Calculated properties

rutile HfO2(001) surface, 8.0-Å-thick slab | GGA-PBEsol | mean NN distance: 2.001 Å | z_max − z_min of the slab's atomic positions: 6.393 Å | minimum interatomic distance: 1.949 Å
orthorhombic WRuO4(100) surface (Cmmm, #65), 13.5-Å-thick slab | GGA-PBEsol | mean NN distance: 1.916 Å | z_max − z_min of the slab's atomic positions: 13.41 Å | minimum interatomic distance: 1.798 Å
alpha-PbF2(010) surface (Pnma, #62), 5.8-Å-thick slab | GGA-PBEsol | mean NN distance: 2.365 Å | z_max − z_min of the slab's atomic positions: 3.876 Å | minimum interatomic distance: 2.292 Å
orthorhombic ZnSb(010) surface (Pbca, #61), 7.8-Å-thick slab | GGA-PBE | mean NN distance: 2.659 Å | z_max − z_min of the slab's atomic positions: 5.885 Å | minimum interatomic distance: 2.605 Å
rhombohedral W4Cr(0001) surface (R-3m, #166), 9.0-Å-thick slab | GGA-PBE | mean NN distance: 2.565 Å | z_max − z_min of the slab's atomic positions: 7.712 Å | minimum interatomic distance: 2.478 Å
hexagonal WSeTe (P63mc, #186), 2D sheet, 3-layer-thick film | PBE+D3(BJ) | mean NN distance: 2.602 Å | vertical distance between the top and bottom atoms: 16.79 Å | average spacing between neighboring layers: 6.636 Å
Cu2NI (C2), (100) surface, 4.7 Å film | GGA-PBEsol | mean NN distance: 1.925 Å | z_max − z_min of the slab's atomic positions: 4.745 Å | minimum interatomic distance: 1.761 Å
monoclinic MoAs2(100) surface (C2/m, #12), 11.9-Å-thick slab | GGA-PBEsol | mean NN distance: 2.543 Å | z_max − z_min of the slab's atomic positions: 10.13 Å | minimum interatomic distance: 2.487 Å
TiRh (P-6m2), (11-20) surface, 7.1 Å film | GGA-PBEsol | mean NN distance: 2.579 Å | z_max − z_min of the slab's atomic positions: 5.626 Å | minimum interatomic distance: 2.543 Å
monoclinic PdNiGeSi(010) surface (P21/m, #11), 6.9-Å-thick slab | GGA-PBEsol | mean NN distance: 2.302 Å | z_max − z_min of the slab's atomic positions: 5.267 Å | minimum interatomic distance: 2.231 Å
tetragonal ordered SrZr0.5Ti0.5O3(100) surface (I4/m, #87), 5.7-Å-thick slab | GGA-PBE | mean NN distance: 2.025 Å | z_max − z_min of the slab's atomic positions: 4.820 Å | minimum interatomic distance: 1.781 Å
zinc-blende GaP (F-43m), (110) surface, 5.8 Å film | GGA-PBEsol | mean NN distance: 2.335 Å | z_max − z_min of the slab's atomic positions: 4.269 Å | minimum interatomic distance: 2.320 Å
trigonal Ti2CN(10-10) surface (P-3m1, #164), 10.4-Å-thick slab | GGA-PBE | mean NN distance: 2.098 Å | z_max − z_min of the slab's atomic positions: 8.956 Å | minimum interatomic distance: 2.050 Å
orthorhombic PdNiSi2(110) surface (Pmm2, #25), 9.1-Å-thick slab | r²SCAN | mean NN distance: 2.342 Å | z_max − z_min of the slab's atomic positions: 6.952 Å | minimum interatomic distance: 2.273 Å
monoclinic Ta2O5(001) surface (C2/m, #12), 10.3-Å-thick slab | LDA | mean NN distance: 1.901 Å | z_max − z_min of the slab's atomic positions: 9.147 Å | minimum interatomic distance: 1.859 Å
HfS2 (P63mc), sheet, 1 layer | PBE+D3(BJ) | mean NN distance: 2.547 Å | vertical distance between the top and bottom atoms: 2.918 Å | lattice constant a: 3.616 Å
alpha-TiNI, 2D sheet, 2-layer-thick film | PBE+D3(BJ) | mean NN distance: 2.274 Å | vertical distance between the top and bottom atoms: 14.68 Å | average spacing between neighboring layers: 8.897 Å
fluorite-type SrCl2(111) surface (Fm-3m, #225), 16.0-Å-thick slab | GGA-PBEsol | mean NN distance: 2.990 Å | z_max − z_min of the slab's atomic positions: 14.15 Å
monoclinic AsP (C2, #5), 2D sheet, 1-layer-thick film | PBE+D3(BJ) | mean NN distance: 2.305 Å | vertical distance between the top and bottom atoms: 2.401 Å | lattice constant a: 4.452 Å | lattice constant b: 10.56 Å
monoclinic MgV2O6(010) surface (C2/m, #12), 5.2-Å-thick slab | r²SCAN | mean NN distance: 1.722 Å | z_max − z_min of the slab's atomic positions: 5.054 Å | minimum interatomic distance: 1.631 Å
orthorhombic TiSnAs2Te2(100) surface (Imm2, #44), 5.5-Å-thick slab | GGA-PBE | mean NN distance: 2.707 Å | z_max − z_min of the slab's atomic positions: 4.659 Å | minimum interatomic distance: 2.445 Å
Ba2YNbO6 (Fm-3m), (110) surface, 8.9 Å film | GGA-PBEsol | mean NN distance: 2.141 Å | z_max − z_min of the slab's atomic positions: 8.452 Å | minimum interatomic distance: 1.838 Å
trigonal AlBP2(11-20) surface (P3m1, #156), 7.0-Å-thick slab | GGA-PBEsol | mean NN distance: 2.037 Å | z_max − z_min of the slab's atomic positions: 6.084 Å | minimum interatomic distance: 1.908 Å
GeSiO4 (Pc), (010) surface, 21.2 Å film | GGA-PBEsol | mean NN distance: 1.653 Å | z_max − z_min of the slab's atomic positions: 20.46 Å | minimum interatomic distance: 1.619 Å
tetragonal BaMn2P2(101) surface (I4/mmm, #139), 10.8-Å-thick slab | GGA-PBEsol | mean NN distance: 2.424 Å | z_max − z_min of the slab's atomic positions: 9.682 Å | minimum interatomic distance: 2.214 Å
MgGeTi2O6, 2D sheet | GGA-PBEsol | mean NN distance: 1.927 Å | vertical distance between the top and bottom atoms: 3.146 Å | lattice constant a: 5.135 Å | average distance between Ge and its 3 nearest neighbours: 1.964 Å | average distance between Mg and its 3 nearest neighbours: 1.959 Å
trigonal HgSnN2(11-20) surface (P3m1, #156), 7.1-Å-thick slab | GGA-PBEsol | mean NN distance: 2.073 Å | z_max − z_min of the slab's atomic positions: 6.095 Å | minimum interatomic distance: 1.977 Å
BaTaS3 (P63/mmc), (10-10) surface, 17.7 Å film | GGA-PBEsol | mean NN distance: 2.630 Å | z_max − z_min of the slab's atomic positions: 15.90 Å | minimum interatomic distance: 2.452 Å
orthorhombic RhPtO4(010) surface (Cmmm, #65), 6.5-Å-thick slab | GGA-PBE | mean NN distance: 1.979 Å | z_max − z_min of the slab's atomic positions: 5.803 Å | minimum interatomic distance: 1.938 Å
TiTaRu2 (P4/mmm), (110) surface, 8.7 Å film | GGA-PBEsol | mean NN distance: 2.609 Å | z_max − z_min of the slab's atomic positions: 6.694 Å | minimum interatomic distance: 2.539 Å
orthorhombic WSSe (Imm2, #44), 2D sheet, 2-layer-thick film | PBE+D3(BJ) | mean NN distance: 2.450 Å | vertical distance between the top and bottom atoms: 9.748 Å | average spacing between neighboring layers: 6.308 Å
monoclinic ordered GaP0.25As0.5Sb0.25(010) surface (Cm, #8), 6.2-Å-thick slab | GGA-PBE | mean NN distance: 2.454 Å | z_max − z_min of the slab's atomic positions: 4.894 Å | minimum interatomic distance: 2.343 Å